r²SCAN gives interfacial Cu at coincident Mo(001)/TiN(001) (one solute atom per 0.79 nm², matched at 8:9 surface cells, rotated by 45°, TiN strained by -0.7% and -0.7%) (remark: not checked against measurements; an idealized interface, with no sites tried inside the TiN) a free-surface segregation energy from a substitutional site in bulk Mo (negative if bound) (solute on the TiN fracture surface) of 1.08 eV. r²SCAN predicts that Ge at the Σ5 (210)[001] symmetric tilt grain boundary in bcc Mo (one solute atom per 0.89 nm²) (remark: not checked against measurements) has a free-surface segregation energy from a substitutional site in bulk Mo (negative if bound) (solute at its most stable site on either fracture surface) of -2.38 eV.